{"formula": "the gas-phase ion-pair formation e⁻ + BCl(PH3) → BCl⁻ + PH3⁺ + e⁻", "xc": "r2SCAN-D4//ωB97X-D3(BJ)", "remark": "not checked against measurements; a ground state's spin is unsure; the neutral has a lower form", "thermochemical threshold energy at 0 K [eV]": 9.57}
{"formula": "metal-insulator-metal stack (amorphous Ta₂O₅, TiN(001) electrodes, O excess of 5.2 atoms/nm²)", "case": "O atom (bonded to 2 Ta at 1.86 to 1.92 Å with an angle of 154°; 4.0 Å into the amorphous Ta2O5 from the electrode's outer plane) in a stack", "xc": "r2SCAN ΔSCF", "remark": "atoms' shifts narrowly missed their lab check; one small model of the interface; the shift's zero is unsure by a few tenths of an eV", "core-level O 1s binding-energy shift (relative to the mean line 3 to 5.5 Å from the metal in the amorphous Ta2O5) [eV]": -0.04}
{"formula": "a-InGaZnO (In:Ga:Zn = 3:1:2)", "case": "O atom (bonded to 2 In, 1 Ga and 1 Zn; 2.58 Å from the defect) at an O vacancy (charge 0; the missing O was bonded to 2 In, 1 Ga and 1 Zn; nearest metals In at 1.5 Å, In at 1.7 Å, Ga at 2.3 Å, Zn at 2.9 Å and Ga at 3.4 Å)", "xc": "r2SCAN meta-GGA", "remark": "such values missed their lab check; a learned potential made the glass; includes a lasting rearrangement of the glass", "quadrupole coupling C_Q of ¹⁷O [MHz]": -2.33, "field-gradient asymmetry η": 0.41}
{"formula": "GaCl₃ on fluorinated monoclinic HfO₂(-111) with 18.3 F/nm²", "case": "associative (non-dissociative) adsorption at 0.76 nm⁻²", "xc": "r2SCAN+rVV10", "remark": "the surface is metastable, as it has a lower form; a bond of the surface opens", "net Bader charge on the adsorbate [e]": 0.06, "vacuum level shift on adsorption [eV]": 0.31}
{"formula": "a-InGaZnO (In:Ga:Zn = 3:1:1)", "case": "O atom (bonded to 3 In; 3.77 Å from the defect) at interstitial H (charge +1; as a hydroxyl; nearest metals In at 2.5 Å, In at 2.8 Å, In at 2.9 Å, In at 3.1 Å and In at 3.1 Å)", "xc": "HSE06 on r2SCAN geometries", "remark": "such values missed their lab check; a learned potential made the glass", "quadrupole coupling C_Q of ¹⁷O [MHz]": 3.21}
{"formula": "oxygen vacancy in amorphous indium–gallium–zinc oxide (In:Ga:Zn atomic ratio 3:2:1)", "xc": "HISS", "remark": "a learned potential made the glass; not checked against measurements", "standard deviation over sites of the lowest single-hop barrier (charge +2, the vacancy moves) [eV]": 0.43}
{"formula": "substitutional nitrogen impurity (N_O) in amorphous In₂O₃", "xc": "HSE06 (relaxed in HSE06)", "remark": "a learned potential made the glass; not checked against measurements, and a related check on crystals missed; the sites that gave a value needn't be typical", "standard deviation over sites of the reaction energy of filling the O vacancy (from ½N2, charge +2 when empty and -1 when filled, Fermi level at the conduction band minimum) [eV]": 0.73}
{"formula": "uncovered Ta(110) surface", "case": "etch step XeF2(g) → F (on 3 Ta) + XeF (on 3 Ta) (XeF2 breaking its Xe-F bond), A = 1.23 nm² per surface cell", "xc": "r2SCAN+rVV10", "remark": "not checked against measurements", "reaction energy (from the separated reactants to the product) [eV]": -4.73}